* CdTe (cadmium(II) telluride), rhenium substitutional on cadmium (Re_Cd): r2SCAN+rVV10 with HSE06 band edges + a polaron self-interaction correction zero phonon line (hole capture at charge 0) 1.25 eV, relaxation energy (hole capture at charge 0) 0.23 eV, mean phonon energy (hole capture at charge 0) 13 meV, lower bound on the Huang Rhys factor (hole capture at charge 0) 17.0, classical barrier to nonradiative capture (hole capture at charge 0) 1.17 eV, emission width at 300 K (hole capture at charge 0) 0.26 eV
* ZnF2 bulk (P42/mnm), etch reaction ZnF2(s) + 2 PEt3(g) → ZnF2(PEt3)2(g): rev-vdW-DF2//r2SCAN+rVV10 (remark: only r2SCAN+rVV10 has a lab check's verdict) overall reaction energy per atom removed 0.15 eV